r²SCAN run on amorphous In-Ga mixed oxide with a molar In-to-Ga ratio of 1:5, Ga atom (bonded to 4 O; 2.52 Å from the defect) at interstitial H (charge -1; as a hydroxyl; nearest metals Ga at 2.5 Å, In at 2.5 Å, Ga at 2.5 Å, Ga at 2.8 Å and In at 2.9 Å) (remark: such values missed their lab check; a learned potential made the glass; metals trap two of the electrons, and in HSE06 such forms are almost never as stable as charge +1) finished: ⁷¹Ga NMR quadrupolar coupling parameter C_Q = 3.8 MHz, quadrupolar asymmetry parameter ηQ = 0.88
r2SCAN+rVV10 run on GaAs(110) slab with each top Ga terminated by a single OH and each top As by a single H, Hf atom (in C6H18HfN3; bonded to 3 N, and to O of the surface) of the adsorbed product of the step O-H* + Hf(NMe2)4 → O-Hf(NMe2)3* + HNMe2, adsorbed at a surface density of 0.74 × 10¹⁴ per cm² (remark: the surface is metastable, as it has a lower form; the product may have lower forms) finished: shortest Hf–N bond length = 2.03 Å, distance from Hf to its farthest bonded N neighbor = 2.07 Å, adsorbate–substrate bond distance d(Hf–O) = 1.95 Å, height along the surface normal, measured from the adsorbate-free slab's topmost heavy atom = 1.8 Å
optB88-vdW//rev-vdW-DF2 run on dissociation of adsorbed CH₃Br into adsorbed CH₃ and adsorbed Br on the Si-terminated (021) surface of C49-TiSi₂ (indexed with a < c < b) (remark: not checked against measurements) finished: ΔE of reaction with adsorbates at infinite separation = -2.17 eV
r²SCAN run on bixbyite In₂O₃, V_{In}–Ga_{In} complex, charge -3, on the In site with 6 O at 2.18 Å and the In site with 6 O at 2.13 to 2.23 Å, atom: In with 6 O at 2.08 to 2.31 Å, 3.3 Å from the defect finished: ground-state partial charge on indium from Bader analysis = 1.93 e, shift in the QTAIM atomic charge of In from its value in the defect-free crystal = -0.01 e
HSE06 on r2SCAN geometries run on amorphous InGaZnO4, O atom (bonded to 1 Ga and 3 Zn; 3.15 Å from the defect) at an O vacancy (charge 0; the missing O was bonded to 3 In and 1 Zn; nearest metals In at 1.7 Å, Zn at 1.7 Å, In at 2.3 Å, In at 2.6 Å and Ga at 3.6 Å) (remark: such values missed their lab check; a learned potential made the glass) finished: ¹⁷O quadrupolar coupling constant C_Q = -2.95 MHz
LAK on r2SCAN geometries run on a-In–Ga–Zn–O with cation ratio In:Ga:Zn = 1:3:2, Zn atom (bonded to 5 O; 2.42 Å from the defect) at interstitial H (charge -1; as a hydroxyl; nearest metals Zn at 2.4 Å, In at 2.7 Å, Ga at 2.7 Å, Zn at 2.7 Å and In at 2.8 Å) (remark: such values missed their lab check; a learned potential made the glass; metals trap two of the electrons, and in HSE06 such forms are almost never as stable as charge +1; includes a lasting rearrangement of the glass) finished: ⁶⁷Zn quadrupolar coupling constant C_Q = 18.8 MHz
RPBE//rev-vdW-DF2 run on elementary step TaF₅* + SiCl₃* → TaF₄* + SiCl₃F* on Si-terminated TaSi₂(101̄2) (remark: further bonds break past the saddle) finished: activation barrier from reactants adsorbed at infinite separation = 1.20 eV
B2GP-PLYP-D3(BJ)//ωB97X-D3(BJ) run on gas-phase ion-pair formation e⁻ + GeMe(OMe)2 → GeMe(OMe)⁺ + OCH3⁻ + e⁻ (remark: not checked against measurements) finished: thermodynamic threshold energy at 0 K = 8.86 eV